Sc₂Cu₂Sn (space group P4/mbm, No. 127), (1 0 1) facet, 7.8 Å thick film
functional: PET-MAD-S 1.6 (machine-learned potential)
surface energy: 1.5 J/m²

BaCoTaO₅ (space group C2/c, No. 15), (0 1 0) facet, 9.5 Å thick film
functional: HSE03
remark: doubtful: it includes the strain energy of another functional's geometry
surface energy: 1.5 J/m²

ZrNb₃CN₃ (space group P3m1, No. 156), (112̄0) facet, 4.6 Å thick film
functional: PET-OMat-S (machine-learned potential)
surface energy: 2.3 J/m²

Sr₂N₂Cl (space group C2/c, No. 15), (0 1 0) facet, 6.1 Å thick film
functional: DFT-LDA
remark: doubtful: it includes the strain energy of another functional's geometry
surface energy: 0.9 J/m²

Mg4Au3Cu (space group R-3m), (11-20) surface, 4.6 Å film
functional: MACE-MPA-0 (machine-learned potential)
surface energy: 0.7 J/m²

Sr₂Ag (space group Pnma, No. 62), (1 0 0) facet, 8.8 Å thick film
functional: r2SCAN meta-GGA
surface energy: 0.5 J/m²

In4NP3 (space group P3m1), (11-20) surface, 6.0 Å film
functional: PET-OMat-S+D3(BJ) (machine-learned potential)
surface energy: 0.7 J/m²

Rb2CaCl2I2 (space group I4/mmm), (100) surface, 13.3 Å film
functional: HSEsol
remark: doubtful: it includes the strain energy of another functional's geometry
surface energy: 0.2 J/m²

BaN₆ (space group P2₁/m, No. 11), (0 1 0) facet, 6.5 Å thick film
functional: PET-OMAD-S (machine-learned potential)
surface energy: 0.3 J/m²

CaCu₈As₄ (space group I4/m, No. 87), (1 0 1) facet, 7.1 Å thick film
functional: SevenNet-0 (machine-learned potential)
surface energy: 0.6 J/m²

Fe₂Ir (space group C2/m, No. 12), (0 0 1) facet, 11.7 Å thick film
functional: HSE06 hybrid DFT
remark: doubtful: it includes the strain energy of another functional's geometry
surface energy: 2.5 J/m²

InAuNiSn (space group C2/m, No. 12), (0 1 0) facet, 4.1 Å thick film
functional: r2SCAN meta-GGA
surface energy: 0.9 J/m²

GaAlAsSb (space group Pmc2₁, No. 26), (0 1 0) facet, 14.4 Å thick film
functional: WC
remark: doubtful: it includes the strain energy of another functional's geometry
surface energy: 0.5 J/m²

YCo₂Zn (space group R3m, No. 160), (112̄0) facet, 4.0 Å thick film
functional: PBEsol+SOC
surface energy: 1.7 J/m²

ordered MgSe₀.₅Te₀.₅ (space group R3m, No. 160), (112̄0) facet, 6.6 Å thick film
functional: HSE06 hybrid DFT
surface energy: 0.4 J/m²

Y₄Au₅In (space group P4/mmm, No. 123), (1 1 0) facet, 7.5 Å thick film
functional: HSE06 hybrid DFT
remark: doubtful: it includes the strain energy of another functional's geometry
surface energy: 0.9 J/m²